First-principles data

Calculations on Ni₃V₄ in P6/mmm with GGA-PBEsol yield a mean atomic volume of 11.8 Å³/atom.

With PET-OMat-S (machine-learned potential), we obtain for WV₄ in R3̄m a lowest q = 0 optical phonon frequency ν_opt (minus sign if imaginary) of 164.5 cm-1.

Calculations on HfZrTa2NbC5 in Imm2 (-1.5% biaxial strain in the (001) plane) with r²SCAN yield a mean atomic volume of 11.5 Å³/atom.

Calculations on Ba2ZnMoO6 in Fm-3m with r2SCAN+rVV10 yield a mean atomic volume of 13.2 Å³/atom.

Calculations on 2H-tantalum disulfide with rVV10 yield an average DOS within approximately ±0.2 eV of the Fermi level of 0.825 states/eV per atom and an energy per atom referenced to the P42/mnm structure of -129.8 meV/atom.

Calculations on Fe3Co6Ni2Pd4 in P1 with PET-OMat-S (machine-learned potential) (remark: without LO-TO splitting) yield a highest phonon wavenumber at q = 0 (without LO–TO splitting) of 250 cm-1.

Calculations on Li₇Pt in Fm3̄m (constrained to the PtAg₇ lattice) with r²SCAN yield a nearest-neighbor distance averaged over all atoms of 2.882 Å and a ⟨dNN⟩ (Li site, 12-fold coordination) of 2.882 Å.

With AM05, we obtain for Pb₂HfSrO₆ in P4mm a calculated min. direct gap of 1.472 eV.

Calculations on Be2Zn5S7 in R3m (+1% biaxial strain in the (0001) plane) with GGA-PBEsol yield a mean atomic volume of 18.1 Å³/atom.

Calculations on W2Ru3Ni in Cm with r²SCAN yield a d_min(Ni–first shell) of 2.620 Å and a longest Ni bond length in the first coordination shell of 2.804 Å.

Calculations on PtNi3S6 in R-3 (R-3 order with 50% unlike pairs) with GGA-PBEsol yield an average DOS within approximately ±0.4 eV of the Fermi level of 0.547 states/eV per atom and an energy relative to the R3 ordering of -0.484 meV/atom.

Calculations on BiGaCd₂O₆ in R3 with r2SCAN0 yield a calculated min. direct gap of 2.508 eV.